First-principles data

4H-silicon carbide, complex formed by a C interstitial and substitutional vanadium on the Si site, 4H polytype, charge +2, spin 1/2, on the quasi-cubic site of Si, about Cs symmetry, nucleus: V with 5 C at 1.78 to 2.13 Å and 3 Si at 2.47 to 2.56 Å, part of the defect and with the most spin / DD-PBE0 on HSE06 geometries (remark: not checked against measurements) / vanadium-51 quadrupolar coupling CQ: -10.3 MHz
zinc blende SiGe (F-43m), substitutional vanadium on the Si site, an ordered alloy, charge -1, spin 1, about Td symmetry, nucleus: V with 4 Ge at 2.47 Å, part of the defect and with the most spin / HSE06 (remark: not checked against measurements) / vanadium-51 quadrupolar coupling CQ: 0.00 MHz